Within HSE06 hybrid DFT, MgGa2Se4 in P-42m is found to have a conduction-band effective mass of 0.18 mₑ. Within MS-PBEl, LaYAs2Te2 in Pmc2_1 (1 + 1 superlattice) is found to have a heat of formation of -1.26 eV per atom.